DFT results

We ran r2SCAN on CdBiNa$_{3}$O$_{5}$ (P-1) and found that its V/N is 12.7 Å³ per atom. We ran r2SCAN on MgP$_{2}$ (Pa-3) and found that its V/N is 21.2 Å³ per atom. We ran r2SCAN on Sr2PbTeO6 (C2/m) and found that its V/N is 15.3 Å³ per atom. When WIn$_{2}$O$_{4}$ (I-42d) is calculated with PBE, the V/N is 23.1 Å³ per atom.